Simulation summary

r2SCAN+D4 predicts that the (001) surface of BiAlO3 (Pcca) (14.7 Å film) has an electron affinity (EA) of 3.6 eV.

r²SCAN gives the Au_Ru defect in RuCo2Ni (No. 123) (25% Au doping) an average DOS within approximately ±0.4 eV of the Fermi level of 0.913 states/eV per atom, a spin polarization near the Fermi level of -42.00 %, a total magnetic moment per cell of 22.62 Bohr magnetons and a largest atomic spin magnetic moment of 2.064 Bohr magnetons.

r²SCAN gives the La_Y defect (8-fold site) in Y5Ge3O (No. 193) (1 of 20 replaced) a substitutional energy of 0.6 eV.

GGA-PBEsol predicts that In substituting for Ag (14-fold site) in Ca2ScAg3 (P4/mmm) (1 in 12) has an average DOS within approximately ±0.4 eV of the Fermi level of 0.730 states/eV per atom.

r2SCAN+rVV10 gives the (0001) surface of MgNi6Ga8 (R-3) (9.6 Å film) a work function φ of 4.7 eV.

r²SCAN gives the (11-20) surface of BaOsF6 (No. 166) (3.8 Å slab) a γ_surf of 0.3 J m-2.

HSE06 gives the (110) surface of La2IrPd (No. 225) (5.0 Å slab) an average DOS within approximately ±0.2 eV of the Fermi level of 0.491 states/eV per atom.

OFR2 gives IrAgCu2Al4 (No. 156) an average DOS within approximately ±0.4 eV of the Fermi level of 0.240 states/eV per atom.

r²SCAN predicts that In4BSb5 (No. 8) has a lattice parameter a of 7.722 Å, a lattice constant b of 22.32 Å and a cell parameter along the c axis of 4.421 Å.

HSE06 predicts that In4P2AsSb (No. 115) has a theoretical largest spacing between adjacent energy levels near the Fermi level of 0.518 eV and a theoretical ε(lowest unoccupied) − ε(highest occupied) of 0.518 eV.

PBEsol+DMFT predicts that a (110) film of TiCo2Si (about 8 Å thick) has a largest paramagnetic-state d-shell local moment at long times of 0.288 Bohr magnetons, a largest instantaneous d-shell moment m_inst of 1.590 Bohr magnetons and a quasiparticle mass enhancement 1/Z of 1.443.

LDA gives a neutral Se vacancy (site 2 of 2) in Cd2SSe (I212121) (32-atom cell, from the pure elements) (remark: doubtful: it includes the strain energy of another functional's geometry) a formation energy E_f of 3.6 eV.

r2SCAN+D3(BJ)-ATM gives BaBOF3 (No. 14) a theoretical largest spacing between adjacent energy levels near the Fermi level of 8.133 eV and a theoretical ε(lowest unoccupied) − ε(highest occupied) of 8.133 eV.

GGA-PBEsol gives Ru11Rh3 (No. 156) a bulk modulus of 335 GPa.

LDA predicts that the (010) surface of Ca3Sc2HfAs6 (No. 12) (17.7 Å slab) has an average DOS within approximately ±0.2 eV of the Fermi level of 0.246 states/eV per atom.

optB86b-vdW gives the Sn_Sc defect in LaScTl2Se4 (No. 10) (1 of 4 replaced) (remark: doubtful: it includes the strain energy of another functional's geometry) a substitutional energy of 3.5 eV.